Computed values

monoclinic HfO2 (P21/c), W on Hf's site next to Y on Hf's site, charge 0, spin 1/2, about C1 symmetry, nucleus: Hf with 7 O at 2.04 to 2.23 Å, 3.4 Å from the atom with the most spin
functional: HSE06 hybrid DFT
net spin on the atom (in its Voronoi cell): 0.006 electrons
net s spin on the atom (in its PAW sphere): 0.001 electrons
net p spin on the atom (in its PAW sphere): 0.001 electrons
net d spin on the atom (in its PAW sphere): 0.004 electrons

AlN, boron-yttrium pair (B<sub>Al</sub>–Y<sub>Al</sub>), charge -1, spin 1/2, about Cs symmetry, nucleus: N with 1 B at 1.52 Å, 2 Al at 1.86 Å and 1 Y at 2.17 Å, 1.52 Å from the atom with the most spin
functional: r2SCAN on HSE06 geometries
net spin on the atom (in its Voronoi cell): 0.045 electrons